Simulation summary

Formula & Case & Theory & Remark & Ground-state Bader charge of Zn [e] & Final-state Bader charge of Zn, including the core-hole charge [e] \\
\hline
hydroxylated wurtzite ZnO(0001) surface with 5.6 OH per nm² in bridge sites & surface Zn atom (bonded to 3 O, and to F of the adsorbate; 1.4 Å below the adsorbate-free surface's top heavy atom; one of 2 alike) beside reacted NF3 (split into NO (with O from the slab, on O) and 3 × F (on Zn)), coverage 0.92 per nm² & r2SCAN on r2SCAN+rVV10 geometries & the slab has an unscreened polarization field; other products may be lower & 1.30 & 1.89 \\